Calculated properties

[r2SCAN] amorphous InGaZnO4 (cooled at 270 K/ps), O atom (bonded to 3 In; 1.56 Å from the defect) at interstitial H (charge +1; as a hydroxyl; nearest metals Zn at 2.4 Å, In at 2.6 Å, Ga at 2.6 Å, In at 2.8 Å and In at 2.9 Å) (remark: such values missed their lab check; a learned potential made the glass): quadrupole coupling C_Q of ¹⁷O = 4.55 MHz, field-gradient asymmetry η = 0.47